DFT results

compound	symmetry	case	theory	calculated minimum direct band gap [eV]	experimental value
zinc-blende GaP	-	pressure: 0.5 GPa	GW (G0W0@PBE)	2.722	GaP (F-43m) at ambient pressure: smallest direct gap 2.88 eV (0 K)
2H-SiC	P6₃mc	uniaxial strain ∥ [0001]: -1.2%	DFT-PBEsol	3.761	unstrained SiC (cubic, F-43m): smallest direct gap 6.0 eV (300 K)
wurtzite ZnS	-	uniaxial strain ∥ [0001]: +2.4%	GW (G0W0@PBE)	3.282	unstrained ZnS (2H, P63mc): band gap 3.91 eV (2 K, gap at Gamma)
tetragonal ordered Sc₀.₅In₀.₅N	P4̄m2	-	DFT-HSE06	3.030	-